* orthorhombic Zn(OH)2·H2O (space group Pna2_1): r²SCAN+rVV10 formation energy -1.19 eV/atom